Formula	Space group	Theory	Magnetization M [μ_B/atom]
Sc5La2Ba3O13	P4/mmm	DFT (r2SCAN)	0.00
Au2V4C3	C2/m	DFT (r2SCAN)	0.00
Cs8Sn7MoI8O48	C2	DFT (r2SCAN)	0.00
HfFeCo	Imma	DFT (r2SCAN)	0.97
TaTiLaO6	P-31m	DFT (r2SCAN)	0.00
Pa3Si	Pm-3m	DFT (PBEsol)	0.00
AlIrNiMg2	I4mm	DFT (r2SCAN)	0.00
ThCdCsPSe2	Cmcm	r2SCAN+rVV10	0.00